First-principles data

Compound & Symmetry & Functional & Remark & Top optical phonon [cm-1] \\
\hline
Sn$_5$Mg$_2$S$_5$Se$_2$ & R3m, No. 160 & PET-OMAD-S (machine-learned potential) & without LO-TO splitting & 302 \\
SnIr$_2$Mn & Fm$\bar{3}$m, No. 225 & DFT-PBEsol & without LO-TO splitting & 212 \\
ZrTaGa4 & P6/mmm & DFT-PBEsol & without LO-TO splitting & 219 \\
CrRuFeAl & F-43m & DFT-PBEsol & without LO-TO splitting & 369 \\